Computed values

Calculations on the initial uptake of SiH2Cl2 with no inhibitor on bare Si0.5Ge0.5(100), with buckled dimers (p(2×2)) versus amorphous Al2O3 with 7.2 OH per nm² (precursor pressure of 10 Pa) with transition-state theory on r2SCAN+rVV10 (no better than guessing on published processes) (remark: this method missed its lab check on sticking probabilities; first steps on ideal surfaces, not a film's selectivity; one patch of a glass that a learned potential made; the limits are for a further step that takes 1 s or no time; the slab has a lower form; this approach missed its lab check on selectivity; uptake on Al2O3 may be too high; uptake on bare SiGe may be too low) yield a lower limit of log10 of the uptake rate on bare SiGe over that on Al2O3 (500 °C) of -4.5, a lower limit of log10 of the uptake rate on bare SiGe over that on Al2O3 (600 °C) of -5.5, a upper limit of log10 of the uptake rate on bare SiGe over that on Al2O3 (500 °C) of -2.7 and a upper limit of log10 of the uptake rate on bare SiGe over that on Al2O3 (600 °C) of -2.6.